tetragonal Hf$_2$Ni$_2$GaSb (space group #122) / r²SCAN shifted to the HSE06 gap / refractive index perpendicular to the c axis at 589 nm 4.44 / refractive index n$_c$ at 589 nm 4.76
rhombohedral Na$_3$Sn$_2$ClF$_6$ (space group #167) / r²SCAN shifted to the HSE06 gap / refractive index perpendicular to the c axis at 589 nm 1.83 / refractive index n$_c$ at 589 nm 1.64
orthorhombic (N$_2$H$_6$)(AsF$_3$)F$_2$ (space group #40) / r²SCAN+rVV10 shifted to the HSE06 gap / n$_a$(589 nm) 1.57 / refractive index n$_b$ at 589 nm 1.57 / refractive index n$_c$ at 589 nm 1.52
monoclinic BiInO$_4$ (space group #13) / r²SCAN shifted to the HSE06 gap / refractive index at 589 nm for light polarized at 37° to a 2.27 / refractive index n$_b$ at 589 nm 2.54 / refractive index (589 nm, 39° from c) 2.54